DFT results

We ran r2SCAN on a (103) slab of LaTiO₂N (lanthanum titanium oxynitride) [I2₁2₁2₁, #24] and found that its ionization energy is 4.7 eV.

We ran r2SCAN+rVV10 on the (10-14) surface of KPrTe2 [R-3m] (remark: 4f levels left out) and found that its ionization energy is 4.8 eV.

When the (010) surface of Ag3P11 [Cm] is calculated with r2SCAN, the ionization energy is 5.2 eV.

We ran r2SCAN+rVV10 on the rock-salt lead polonide (100) surface and found that its ionization energy is 4.6 eV.

We ran r2SCAN on a (010) slab of calcium niobium oxide (CaNb₂O₄) [Pbcm, #57] and found that its ionization energy is 2.2 eV.

When a (10-1) slab of lanthanum aluminum oxide (LaAl₃O₆) [C2/c, #15] is calculated with r2SCAN, the ionization energy is 6.9 eV.

We ran r2SCAN on the ZrGe₁₁N₁₆ (010) surface [Pm, #6] and found that its ionization energy is 5.2 eV.

We ran r2SCAN on the Ruddlesden-Popper SrLa₂Al₂O₇ (001) surface [I4/mmm, #139] and found that its ionization energy is 4.3 eV.

When a (121) slab of lanthanum silver oxide (La₄AgO₇) [P-1, #2] is calculated with r2SCAN, the ionization energy is 4.8 eV.

When a (21-34) slab of lanthanum scandium oxide (La₃ScO₆) [R-3, #148] is calculated with r2SCAN, the ionization energy is 4.3 eV.

When the spinel La₂CdSe₄ (100) surface is calculated with r2SCAN+rVV10, the ionization energy is 5.5 eV.

We ran r2SCAN on the (001) surface of Cs2AgVS4 [Fddd] and found that its ionization energy is 4.4 eV.